DFT results

amorphous In-Ga-Zn oxide (In:Ga:Zn = 10:1:1), In atom (bonded to 5 O; 3.12 Å from the defect) at interstitial H (charge -1; as H on metal; nearest metals Zn at 1.9 Å, Ga at 2.0 Å, In at 2.1 Å, In at 3.1 Å and In at 3.1 Å)
functional: r²SCAN
remark: not checked against measurements; a learned potential made the glass; usually not the lowest form at this charge; without the cell's charged background, about 0.2 eV higher per unit of positive charge; with the core hole its sign may differ
initial-state In 1s core-level shift (CLS) from the mean In binding energy in the defect-free film: -0.10 eV
initial-state In 1s core-level shift (CLS) from the same atom's binding energy in the pristine structure: -0.07 eV

a-InGaZnO₄ at a low density of 4.75 g/cm³, In atom (bonded to 4 O and 1 H; to 5 O without the defect; 1.93 Å from the defect) at an O vacancy holding one H (charge -1; as H on metal; the missing O was bonded to 3 In; nearest metals In at 1.7 Å, In at 1.7 Å, In at 2.2 Å, Zn at 3.1 Å and Zn at 3.3 Å)
functional: r²SCAN
remark: not checked against measurements; a learned potential made the glass; it may ionize in a larger cell; metals trap two of the electrons, and in HSE06 such forms are almost never as stable as charge +1; without the cell's charged background, about 0.2 eV higher per unit of positive charge; with the core hole its sign may differ
initial-state In 1s core-level shift (CLS) from the mean In binding energy in the defect-free film: -0.22 eV
initial-state In 1s core-level shift (CLS) from the same atom's binding energy in the pristine structure: 0.34 eV

amorphous ternary oxide containing indium and gallium in a mole ratio of 1 to 1, In atom (bonded to 5 O; 3.62 Å from the defect) at interstitial H (charge +1; as a hydroxyl; nearest metals Ga at 2.4 Å, Ga at 2.5 Å, Ga at 2.5 Å, Ga at 2.6 Å and In at 3.2 Å)
functional: r²SCAN
remark: not checked against measurements; a learned potential made the glass; without the cell's charged background, about 0.2 eV higher per unit of positive charge; with the core hole its sign may differ
initial-state In 1s core-level shift (CLS) from the mean In binding energy in the defect-free film: -0.21 eV
initial-state In 1s core-level shift (CLS) from the same atom's binding energy in the pristine structure: -0.04 eV

amorphous In-Zn oxide (In:Zn = 5:1), In atom (bonded to 6 O; 2.58 Å from the defect) at interstitial H (charge -1; as a hydroxyl; nearest metals Zn at 2.4 Å, In at 2.6 Å, In at 2.9 Å, In at 3.0 Å and In at 3.0 Å)
functional: r²SCAN
remark: not checked against measurements; a learned potential made the glass; the structure isn't a minimum in HSE06; it may ionize in a larger cell; metals trap two of the electrons, and in HSE06 such forms are almost never as stable as charge +1; includes a lasting rearrangement of the glass; without the cell's charged background, about 0.2 eV higher per unit of positive charge; with the core hole its sign may differ
initial-state In 1s core-level shift (CLS) from the mean In binding energy in the defect-free film: -0.65 eV
initial-state In 1s core-level shift (CLS) from the same atom's binding energy in the pristine structure: 0.03 eV

amorphous In-Zn oxide (In:Zn = 2:1), In atom (bonded to 5 O; to 6 O without the defect; 2.35 Å from the defect) at an O vacancy (charge +2; the missing O was bonded to 4 In; nearest metals In at 2.3 Å, In at 2.4 Å, In at 2.5 Å, In at 2.8 Å and Zn at 3.4 Å)
functional: r²SCAN
remark: not checked against measurements; a learned potential made the glass; without the cell's charged background, about 0.2 eV higher per unit of positive charge; with the core hole its sign may differ
initial-state In 1s core-level shift (CLS) from the mean In binding energy in the defect-free film: 0.02 eV
initial-state In 1s core-level shift (CLS) from the same atom's binding energy in the pristine structure: 0.40 eV

non-crystalline In–Ga–Zn oxide with [In]:[Ga]:[Zn] = 2:1:1, In atom (bonded to 6 O; 3.79 Å from the defect) at an O vacancy with one H 2.6 Å away (charge -1; as H on metal; the missing O was bonded to 1 In, 1 Ga and 2 Zn; the metals nearest to the vacant site are Ga at 1.6 Å, In at 1.7 Å, Zn at 2.2 Å, Zn at 2.3 Å and Zn at 3.6 Å)
functional: r²SCAN
remark: not checked against measurements; a learned potential made the glass; metals trap two of the electrons, and in HSE06 such forms are almost never as stable as charge +1; without the cell's charged background, about 0.2 eV higher per unit of positive charge; with the core hole its sign may differ
initial-state In 1s core-level shift (CLS) from the mean In binding energy in the defect-free film: -0.82 eV
initial-state In 1s core-level shift (CLS) from the same atom's binding energy in the pristine structure: -0.08 eV

non-crystalline In–Ga–Zn oxide with [In]:[Ga]:[Zn] = 3:1:1, In atom (bonded to 5 O and 1 H; to 5 O without the defect; 2.29 Å from the defect) at interstitial H (charge -1; as H on metal; nearest metals Zn at 1.6 Å, In at 1.9 Å, In at 2.3 Å, Zn at 3.0 Å and Zn at 3.5 Å)
functional: r²SCAN
remark: not checked against measurements; a learned potential made the glass; usually not the lowest form at this charge; without the cell's charged background, about 0.2 eV higher per unit of positive charge; with the core hole its sign may differ
initial-state In 1s core-level shift (CLS) from the mean In binding energy in the defect-free film: 0.05 eV
initial-state In 1s core-level shift (CLS) from the same atom's binding energy in the pristine structure: 0.14 eV

amorphous In₂O₃, In atom (bonded to 5 O; 3.20 Å from the defect) (the higher in shift of 2 such) at interstitial H (charge -1; as H on metal; nearest metals In at 1.8 Å, In at 2.0 Å, In at 3.1 Å, In at 3.2 Å and In at 3.2 Å)
functional: r²SCAN
remark: not checked against measurements; a learned potential made the glass; usually not the lowest form at this charge; without the cell's charged background, about 0.2 eV higher per unit of positive charge; with the core hole its sign may differ
initial-state In 1s core-level shift (CLS) from the mean In binding energy in the defect-free film: 0.07 eV
initial-state In 1s core-level shift (CLS) from the same atom's binding energy in the pristine structure: -0.11 eV

non-crystalline In–Ga–Zn oxide with [In]:[Ga]:[Zn] = 2:1:3, In atom (bonded to 5 O; to 6 O without the defect; 3.39 Å from the defect) at interstitial H (charge -1; as a hydroxyl; nearest metals Zn at 2.3 Å, Zn at 2.4 Å, Zn at 2.5 Å, Zn at 2.6 Å and In at 2.8 Å)
functional: r²SCAN
remark: not checked against measurements; a learned potential made the glass; metals trap two of the electrons, and in HSE06 such forms are almost never as stable as charge +1; includes a lasting rearrangement of the glass; without the cell's charged background, about 0.2 eV higher per unit of positive charge; with the core hole its sign may differ
initial-state In 1s core-level shift (CLS) from the mean In binding energy in the defect-free film: 0.61 eV
initial-state In 1s core-level shift (CLS) from the same atom's binding energy in the pristine structure: 0.50 eV

non-crystalline In–Ga–Zn oxide with [In]:[Ga]:[Zn] = 4:1:1, In atom (bonded to 5 O; 2.96 Å from the defect) at interstitial H (charge -1; as a hydroxyl; nearest metals Zn at 2.3 Å, In at 2.6 Å, In at 2.6 Å, Zn at 2.9 Å and In at 3.0 Å)
functional: r²SCAN
remark: not checked against measurements; a learned potential made the glass; it may ionize in a larger cell; metals trap two of the electrons, and in HSE06 such forms are almost never as stable as charge +1; without the cell's charged background, about 0.2 eV higher per unit of positive charge; with the core hole its sign may differ
initial-state In 1s core-level shift (CLS) from the mean In binding energy in the defect-free film: 0.41 eV
initial-state In 1s core-level shift (CLS) from the same atom's binding energy in the pristine structure: 0.08 eV

non-crystalline In–Ga–Zn oxide with [In]:[Ga]:[Zn] = 2:3:1, In atom (bonded to 6 O; 3.89 Å from the defect) at an O vacancy holding one H (charge +1; as H on metal; the missing O was bonded to 1 In, 1 Ga and 2 Zn; nearest metals Zn at 1.9 Å, Zn at 2.0 Å, Ga at 2.1 Å, In at 2.4 Å and In at 3.3 Å)
functional: r²SCAN
remark: not checked against measurements; a learned potential made the glass; without the cell's charged background, about 0.2 eV higher per unit of positive charge; with the core hole its sign may differ
initial-state In 1s core-level shift (CLS) from the mean In binding energy in the defect-free film: 0.09 eV
initial-state In 1s core-level shift (CLS) from the same atom's binding energy in the pristine structure: 0.15 eV